Relaxed structures from a DFT study of Sb on Al's site at the Al core of the 90° Shockley partial in AlSb (F-43m)

They can include metastable forms and reference structures, such as a clean host or a free molecule. Learned potentials proposed many of the starting structures, and made any amorphous part.

The defect in the dipole's cell (Al287Sb289, charge -2), relaxed in r2SCAN:
576
Lattice="21.3824 -21.4636 0.0156 23.9224 21.4636 -0.0279 0 0 17.4789" pbc="T T T"
Sb 22.251 -18.342 0.04
Al 24.741 -17.439 0.039
Sb 24.629 -14.765 0.027
Sb 17.086 -14.735 0.023
Al 19.605 -13.849 0.027
Al 27.11 -13.827 0.017
Sb 11.956 -11.187 0.025
Sb 19.563 -11.164 0.024
Sb 27.07 -11.173 0.014
Al 14.491 -10.277 0.006
Al 22.087 -10.281 0.021
Sb 29.573 -7.659 0.004
Sb 22.116 -7.601 0.022
Al 32.085 -6.818 0.013
Al 9.36 -6.689 0.026
Al 17.081 -6.712 0.017
Al 24.641 -6.703 0.017
Sb 32.092 -4.198 0.022
Sb 9.257 -4.003 0.034
Sb 17.222 -4.024 0.019
Sb 24.763 -4.028 0.02
Sb 39.43 -4.048 0.019
Al 34.536 -3.195 0.018
Al 4.163 -3.133 0.034
Al 19.798 -3.135 0.021
Al 27.299 -3.127 0.014
Sb 34.153 -0.578 0.012
Sb 20.199 -0.471 0.025
Sb 27.705 -0.473 0.01
Sb 41.622 -0.446 0.019
Al 30.317 0.333 0.002
Al 22.742 0.465 0.028
Al 39.081 0.46 0.02
Sb 30.757 3.019 0.009
Sb 8.303 3.125 0.004
Sb 23.061 3.132 0.017
Sb 38.617 3.128 0.005
Sb 15.636 3.407 0
Al 33.402 3.828 0.015
Al 25.623 4.019 0.023
Al 41.127 4.042 0.003
Al 18.21 4.102 0.013
Sb 33.361 6.57 0.007
Sb 25.711 6.701 0.013
Sb 18.195 6.756 0.002
Al 20.714 7.637 0.005
Al 28.262 7.569 0.017
Al 35.884 7.556 0.002
Sb 13.21 10.278 -0.013
Sb 20.715 10.303 0.002
Sb 28.273 10.259 0.008
Al 30.809 11.146 0.007
Al 15.715 11.156 0
Al 23.23 11.191 0.003
Sb 15.677 13.803 0.007
Sb 30.765 13.84 0.002
Sb 23.175 13.865 0.001
Al 18.152 14.751 0.001
Al 25.69 14.751 0.002
Sb 25.574 17.427 0.002
Al 20.518 18.34 0.001
Sb 3.805 -0.462 0.128
Al 8.648 0.442 0.088
Al 1.256 0.451 0.069
Sb 15.042 0.661 0.273
Al 12.436 0.671 1.576
Sb 13.289 -3.916 2.038
Al 13.242 -6.633 2.133
Sb 11.933 3.235 2.071
Al 9.467 7.654 2.135
Sb 18.492 -18.319 2.222
Al 20.995 -17.427 2.225
Sb 20.872 -14.75 2.214
Sb 28.365 -14.72 2.187
Al 15.799 -13.85 2.212
Al 23.378 -13.863 2.211
Sb 15.768 -11.153 2.202
Sb 23.33 -11.189 2.205
Sb 30.827 -11.166 2.176
Al 10.692 -10.257 2.214
Al 18.301 -10.267 2.212
Al 25.835 -10.29 2.204
Al 33.345 -10.324 2.191
Sb 33.325 -7.688 2.195
Sb 18.332 -7.576 2.219
Sb 25.85 -7.627 2.203
Sb 10.692 -7.536 2.209
Al 28.362 -6.752 2.193
Al 35.808 -6.766 2.198
Al 20.876 -6.7 2.21
Sb 28.434 -4.101 2.197
Sb 35.744 -4.122 2.199
Sb 5.483 -4.01 2.226
Sb 21.009 -4.018 2.221
Al 30.934 -3.212 2.199
Al 15.924 -3.13 2.17
Al 23.562 -3.11 2.209
Al 38.179 -3.132 2.2
Sb 31.421 -0.625 2.199
Sb 37.888 -0.462 2.202
Sb 23.92 -0.445 2.228
Al 35.299 0.327 2.2
Al 26.51 0.438 2.211
Al 19.093 0.493 2.215
Al 42.808 0.473 2.205
Sb 34.781 3.009 2.195
Sb 4.61 3.114 2.208
Sb 26.882 3.109 2.199
Sb 19.326 3.151 2.216
Al 29.494 3.939 2.197
Al 37.289 3.995 2.194
Al 7.06 4.087 2.165
Al 21.856 4.052 2.204
Al 14.386 4.188 2.224
Sb 29.533 6.646 2.192
Sb 21.937 6.725 2.194
Sb 37.2 6.692 2.187
Sb 14.454 6.819 2.186
Al 32.094 7.515 2.191
Al 16.974 7.638 2.196
Al 24.467 7.615 2.194
Sb 32.098 10.237 2.187
Sb 16.968 10.287 2.186
Sb 24.485 10.293 2.191
Al 19.465 11.195 2.189
Al 27.014 11.18 2.191
Sb 19.408 13.859 2.186
Sb 26.972 13.864 2.191
Al 21.905 14.757 2.186
Al 29.498 14.766 2.192
Sb 21.783 17.426 2.184
Al 24.274 18.326 2.185
Sb 23.95 21.001 2.204
Al 8.002 -3.052 2.26
Sb 16.589 -0.485 2.345
Al 5.102 0.458 2.288
Sb 7.712 -0.375 2.437
Sb 12.79 -0.436 4.004
Al 12.127 -3.051 4.289
Sb 15.578 3.138 4.348
Al 10.721 4.144 4.327
Sb 10.724 6.789 4.304
Sb 22.256 -18.338 4.412
Al 24.749 -17.435 4.409
Sb 24.63 -14.763 4.396
Sb 17.089 -14.743 4.397
Al 19.606 -13.854 4.4
Al 27.123 -13.858 4.389
Sb 11.959 -11.188 4.395
Sb 19.566 -11.171 4.393
Sb 27.075 -11.195 4.385
Al 22.088 -10.284 4.391
Al 29.578 -10.307 4.369
Al 14.483 -10.24 4.379
Sb 29.572 -7.662 4.378
Sb 22.121 -7.605 4.39
Sb 14.495 -7.522 4.356
Al 32.085 -6.823 4.38
Al 17.054 -6.661 4.394
Al 24.642 -6.7 4.387
Al 9.438 -6.569 4.402
Sb 32.091 -4.201 4.375
Sb 17.153 -3.957 4.414
Sb 24.77 -4.027 4.391
Sb 39.435 -4.043 4.382
Sb 9.458 -3.828 4.411
Al 34.534 -3.196 4.379
Al 4.132 -3.141 4.401
Al 19.753 -3.11 4.396
Al 27.304 -3.127 4.385
Sb 34.152 -0.579 4.386
Sb 3.775 -0.467 4.407
Sb 27.712 -0.474 4.402
Sb 41.627 -0.443 4.396
Al 30.322 0.334 4.398
Al 1.239 0.454 4.406
Al 22.686 0.466 4.41
Al 39.083 0.459 4.384
Sb 30.758 3.019 4.384
Sb 23.063 3.13 4.387
Sb 38.615 3.127 4.384
Sb 8.242 3.253 4.379
Al 33.403 3.827 4.374
Al 18.086 4.045 4.393
Al 25.625 4.023 4.374
Al 41.126 4.036 4.383
Sb 33.363 6.569 4.373
Sb 18.18 6.711 4.378
Sb 25.72 6.709 4.372
Al 20.692 7.615 4.38
Al 28.272 7.585 4.366
Al 35.887 7.555 4.373
Al 13.218 7.662 4.38
Sb 13.212 10.298 4.368
Sb 20.704 10.286 4.375
Sb 28.297 10.284 4.369
Al 15.719 11.167 4.368
Al 23.218 11.181 4.375
Al 30.837 11.19 4.366
Sb 15.68 13.812 4.359
Sb 23.164 13.855 4.373
Sb 30.831 13.905 4.368
Al 25.676 14.743 4.373
Al 18.156 14.757 4.371
Sb 25.551 17.418 4.374
Al 20.524 18.343 4.372
Sb 20.113 -0.443 4.471
Al 15.262 0.474 4.471
Al 8.815 0.664 4.721
Al 11.165 0.672 5.82
Sb 30.828 -11.182 6.548
Sb 35.758 -4.159 6.537
Al 35.421 0.415 6.454
Al 26.457 0.455 6.546
Sb 11.928 3.172 6.46
Al 29.459 3.969 6.539
Al 14.412 4.069 6.545
Sb 14.448 6.727 6.542
Al 32.081 7.531 6.541
Al 9.476 7.633 6.51
Sb 32.093 10.248 6.55
Al 29.484 14.74 6.549
Sb 18.482 -18.328 6.605
Al 20.989 -17.434 6.6
Sb 20.869 -14.754 6.59
Sb 28.363 -14.72 6.587
Al 15.796 -13.851 6.578
Al 23.377 -13.864 6.584
Sb 15.765 -11.155 6.561
Sb 23.331 -11.187 6.578
Al 10.691 -10.258 6.578
Al 18.297 -10.27 6.572
Al 25.838 -10.284 6.567
Al 33.338 -10.317 6.567
Sb 33.319 -7.683 6.568
Sb 18.331 -7.582 6.566
Sb 25.856 -7.616 6.572
Sb 10.694 -7.538 6.582
Al 35.815 -6.794 6.561
Al 20.873 -6.704 6.57
Al 28.371 -6.735 6.564
Al 13.239 -6.615 6.561
Sb 28.454 -4.075 6.575
Sb 5.457 -4.045 6.572
Sb 21.003 -4.027 6.57
Sb 13.296 -3.899 6.561
Al 30.977 -3.234 6.577
Al 7.962 -3.075 6.581
Al 23.552 -3.118 6.569
Al 38.183 -3.148 6.57
Al 15.902 -3.041 6.624
Sb 31.479 -0.623 6.637
Sb 23.909 -0.455 6.571
Sb 37.941 -0.473 6.584
Al 4.888 0.445 6.631
Al 18.826 0.47 6.648
Al 42.8 0.462 6.603
Sb 34.773 3.047 6.575
Sb 4.602 3.122 6.582
Sb 19.289 3.123 6.573
Sb 26.86 3.12 6.558
Al 21.823 4.029 6.564
Al 37.295 3.997 6.578
Al 7.063 4.088 6.593
Sb 21.931 6.708 6.561
Sb 29.52 6.667 6.551
Sb 37.199 6.693 6.562
Al 16.95 7.622 6.559
Al 24.461 7.599 6.557
Sb 16.959 10.279 6.553
Sb 24.481 10.279 6.556
Al 19.458 11.192 6.558
Al 27.009 11.161 6.554
Sb 26.961 13.844 6.553
Sb 19.405 13.858 6.558
Al 21.903 14.761 6.559
Sb 21.784 17.433 6.561
Al 24.277 18.334 6.565
Sb 23.98 21.013 6.588
Sb 7.378 -0.451 6.675
Sb 16.215 -0.367 6.801
Sb 11.146 -0.437 8.318
Sb 34.224 -0.684 8.501
Al 11.772 -3.039 8.643
Al 14.484 -10.278 8.749
Al 29.578 -10.308 8.734
Sb 29.569 -7.662 8.747
Sb 14.523 -7.576 8.722
Al 34.557 -3.295 8.73
Sb 27.606 -0.46 8.747
Al 30.177 0.375 8.718
Al 22.703 0.465 8.747
Sb 30.689 3.045 8.731
Sb 8.31 3.121 8.741
Sb 23.053 3.129 8.749
Sb 15.655 3.269 8.747
Al 33.323 3.864 8.729
Al 25.612 4.019 8.744
Al 10.745 4.118 8.651
Sb 33.335 6.594 8.729
Sb 25.709 6.7 8.745
Sb 10.719 6.765 8.688
Sb 18.211 6.765 8.743
Al 35.871 7.545 8.744
Al 13.22 7.629 8.723
Al 20.717 7.644 8.745
Al 28.259 7.567 8.742
Sb 13.213 10.271 8.725
Sb 20.721 10.309 8.742
Sb 28.272 10.257 8.742
Al 30.808 11.142 8.74
Al 15.713 11.161 8.738
Al 23.234 11.193 8.742
Sb 15.672 13.809 8.739
Sb 30.766 13.836 8.739
Sb 23.178 13.865 8.742
Al 18.147 14.755 8.742
Al 25.692 14.75 8.742
Sb 25.575 17.425 8.744
Al 20.508 18.341 8.743
Sb 22.256 -18.344 8.785
Al 24.743 -17.439 8.781
Sb 17.069 -14.752 8.77
Sb 24.631 -14.765 8.769
Al 19.59 -13.856 8.772
Al 27.112 -13.828 8.76
Sb 11.95 -11.195 8.767
Sb 19.553 -11.168 8.764
Sb 27.07 -11.174 8.755
Al 22.079 -10.282 8.762
Sb 22.108 -7.603 8.762
Al 32.083 -6.84 8.762
Al 9.358 -6.684 8.767
Al 17.074 -6.697 8.756
Al 24.633 -6.703 8.758
Sb 32.093 -4.216 8.766
Sb 9.263 -4.002 8.775
Sb 17.208 -4.014 8.754
Sb 24.751 -4.028 8.762
Sb 39.421 -4.048 8.764
Al 4.164 -3.135 8.775
Al 19.777 -3.123 8.758
Al 27.284 -3.124 8.754
Sb 20.163 -0.461 8.751
Sb 41.564 -0.453 8.776
Al 1.261 0.449 8.819
Al 8.654 0.434 8.822
Sb 38.59 3.076 8.764
Al 41.097 4.022 8.762
Al 18.144 4.113 8.752
Sb 3.808 -0.464 8.87
Al 38.975 0.386 8.879
Al 15.085 0.692 9.082
Al 12.72 0.677 10.153
Sb 13.304 -3.899 10.772
Sb 11.945 3.183 10.811
Sb 28.369 -14.726 10.926
Al 23.378 -13.858 10.949
Sb 15.742 -11.192 10.941
Sb 23.335 -11.182 10.943
Sb 30.827 -11.176 10.915
Al 25.842 -10.275 10.943
Al 33.347 -10.344 10.929
Sb 33.327 -7.711 10.935
Sb 25.864 -7.607 10.94
Sb 10.696 -7.532 10.947
Al 35.804 -6.778 10.938
Al 20.86 -6.707 10.949
Al 28.379 -6.716 10.931
Al 13.243 -6.611 10.869
Sb 35.776 -4.136 10.939
Sb 28.474 -4.049 10.935
Al 30.996 -3.168 10.937
Al 15.941 -3.072 10.912
Al 23.541 -3.115 10.948
Al 38.196 -3.065 10.94
Sb 31.291 -0.501 10.937
Sb 37.545 -0.487 10.942
Al 33.919 0.329 10.937
Al 26.433 0.46 10.946
Al 42.786 0.455 10.946
Sb 34.57 2.969 10.933
Sb 4.614 3.111 10.946
Sb 19.319 3.136 10.932
Sb 26.852 3.121 10.936
Al 37.194 3.861 10.933
Al 21.84 4.044 10.939
Al 29.455 3.964 10.935
Al 7.065 4.08 10.897
Al 14.384 4.176 10.883
Sb 37.138 6.596 10.926
Sb 21.94 6.719 10.931
Sb 29.519 6.663 10.931
Sb 14.462 6.808 10.925
Al 32.081 7.524 10.93
Al 9.473 7.644 10.87
Al 16.971 7.647 10.925
Al 24.469 7.609 10.933
Sb 32.094 10.243 10.926
Sb 16.968 10.296 10.925
Sb 24.487 10.288 10.93
Al 19.465 11.199 10.926
Al 27.016 11.173 10.93
Sb 19.406 13.861 10.925
Sb 26.974 13.858 10.93
Al 21.903 14.757 10.925
Al 29.499 14.761 10.931
Sb 21.779 17.424 10.924
Al 24.27 18.324 10.925
Sb 23.939 20.997 10.945
Sb 18.491 -18.332 10.962
Al 20.992 -17.429 10.964
Sb 20.871 -14.751 10.952
Al 15.746 -13.903 10.951
Al 10.69 -10.254 10.953
Al 18.277 -10.286 10.951
Sb 18.315 -7.589 10.956
Sb 5.486 -4.015 10.965
Sb 20.99 -4.024 10.956
Al 8.004 -3.053 10.998
Sb 16.554 -0.454 11.003
Sb 23.869 -0.447 10.956
Al 5.11 0.456 11.027
Al 19.045 0.466 10.963
Sb 7.713 -0.378 11.173
Sb 12.75 -0.407 12.685
Al 12.136 -3.014 13.009
Al 38.977 0.384 13.005
Sb 15.571 3.137 13.047
Al 10.729 4.134 13.01
Sb 10.725 6.781 13.042
Sb 22.262 -18.34 13.145
Al 24.754 -17.435 13.144
Sb 17.072 -14.761 13.13
Sb 24.631 -14.764 13.133
Al 19.592 -13.864 13.134
Al 27.124 -13.859 13.122
Sb 11.954 -11.199 13.131
Sb 19.559 -11.18 13.128
Sb 27.075 -11.196 13.121
Al 22.082 -10.289 13.127
Al 29.576 -10.31 13.103
Al 14.476 -10.247 13.115
Sb 29.567 -7.664 13.113
Sb 22.116 -7.61 13.125
Sb 14.491 -7.527 13.09
Al 32.082 -6.843 13.109
Al 17.052 -6.671 13.14
Al 24.638 -6.702 13.124
Al 9.439 -6.564 13.136
Sb 32.09 -4.218 13.11
Sb 17.152 -3.968 13.144
Sb 24.762 -4.029 13.123
Sb 39.425 -4.044 13.117
Sb 9.468 -3.825 13.146
Al 34.555 -3.296 13.146
Al 4.133 -3.143 13.136
Al 19.75 -3.116 13.14
Al 27.293 -3.124 13.121
Sb 3.783 -0.469 13.146
Sb 27.618 -0.461 13.135
Sb 41.568 -0.451 13.119
Al 1.246 0.452 13.136
Al 15.228 0.472 13.103
Sb 30.691 3.045 13.139
Sb 23.067 3.133 13.124
Sb 38.587 3.075 13.105
Sb 8.245 3.253 13.115
Al 33.325 3.864 13.138
Al 18.079 4.041 13.096
Al 25.626 4.027 13.129
Al 41.096 4.016 13.104
Sb 33.337 6.592 13.129
Sb 18.181 6.708 13.106
Sb 25.722 6.711 13.119
Al 35.874 7.542 13.109
Al 20.693 7.613 13.113
Al 28.273 7.586 13.12
Al 13.218 7.655 13.102
Sb 13.214 10.291 13.112
Sb 20.705 10.285 13.112
Sb 28.298 10.284 13.114
Al 15.718 11.17 13.108
Al 23.219 11.179 13.113
Al 30.838 11.188 13.111
Sb 15.675 13.816 13.108
Sb 23.164 13.853 13.111
Sb 30.833 13.904 13.109
Al 25.677 14.74 13.111
Al 18.151 14.759 13.109
Sb 25.552 17.415 13.111
Al 20.513 18.343 13.108
Sb 20.144 -0.452 13.193
Al 30.185 0.376 13.159
Al 22.703 0.468 13.168
Sb 34.227 -0.685 13.371
Al 8.806 0.663 13.455
Al 11.171 0.68 14.518
Sb 31.48 -0.622 15.243
Sb 11.903 3.178 15.187
Al 14.373 4.077 15.198
Al 9.474 7.636 15.236
Sb 18.483 -18.328 15.32
Al 20.989 -17.435 15.327
Sb 20.869 -14.755 15.32
Sb 28.362 -14.719 15.324
Al 15.796 -13.852 15.311
Al 23.377 -13.864 15.318
Sb 15.765 -11.157 15.295
Sb 23.331 -11.188 15.314
Sb 30.827 -11.18 15.284
Al 10.691 -10.261 15.315
Al 18.3 -10.277 15.311
Al 25.838 -10.284 15.303
Al 33.337 -10.316 15.303
Sb 33.318 -7.682 15.306
Sb 18.336 -7.591 15.306
Sb 25.856 -7.617 15.307
Sb 10.692 -7.54 15.317
Al 35.814 -6.794 15.317
Al 20.877 -6.71 15.311
Al 28.371 -6.734 15.3
Al 13.237 -6.626 15.295
Sb 35.757 -4.159 15.339
Sb 28.454 -4.075 15.303
Sb 5.457 -4.045 15.311
Sb 21.011 -4.032 15.306
Sb 13.276 -3.905 15.29
Al 30.977 -3.232 15.3
Al 7.963 -3.082 15.31
Al 23.56 -3.12 15.311
Al 38.182 -3.148 15.309
Sb 23.927 -0.457 15.328
Sb 37.939 -0.473 15.299
Al 26.47 0.455 15.335
Al 42.8 0.462 15.297
Sb 34.773 3.047 15.294
Sb 4.603 3.121 15.321
Sb 19.305 3.144 15.287
Sb 26.864 3.121 15.317
Al 21.847 4.04 15.305
Al 29.462 3.97 15.331
Al 37.295 3.997 15.29
Al 7.063 4.089 15.323
Sb 14.447 6.733 15.283
Sb 21.933 6.715 15.3
Sb 29.521 6.668 15.311
Sb 37.198 6.692 15.294
Al 32.082 7.531 15.314
Al 16.953 7.619 15.283
Al 24.466 7.603 15.303
Sb 32.093 10.248 15.3
Sb 16.959 10.276 15.292
Sb 24.481 10.281 15.298
Al 19.458 11.189 15.295
Al 27.011 11.163 15.298
Sb 26.962 13.845 15.294
Sb 19.404 13.856 15.294
Al 29.485 14.739 15.287
Al 21.903 14.76 15.296
Sb 21.784 17.431 15.294
Al 24.277 18.333 15.298
Sb 23.98 21.013 15.311
Al 15.887 -3.121 15.369
Sb 7.386 -0.455 15.418
Sb 16.332 -0.425 15.384
Al 4.892 0.446 15.372
Al 35.419 0.415 15.42
Al 18.945 0.497 15.382
Sb 11.158 -0.447 17.041
Al 11.772 -3.063 17.388
Al 10.727 4.137 17.364
Sb 10.71 6.779 17.427
Al 29.578 -10.304 17.47
Sb 14.526 -7.575 17.458
Al 13.212 7.636 17.458
